Calculated properties

formula  space group  case  theory  result
Fe9Rh4Pd3 (211)  Pm-3m  -  DFT-r2SCAN  surface energy 2.06 J/m2
MnFe2P3  Pnma  double counting: fixed, bands: pbesol, kelvin: 600  PBEsol+DMFT at 600 K with a fixed double counting, paramagnetic  paramagnet's gap by DMFT 0.0 eV; paramagnet's largest lasting local moment along one axis by DMFT 1.28 μB; largest instantaneous local moment along one axis by DMFT 2.20 μB
SrCaV2O6  Pmc21  -  DFT-r2SCAN  volume 11.0 Å³/atom
BiSbSe3  P21/m  -  r2SCAN+rVV10  computed band gap 0.58 eV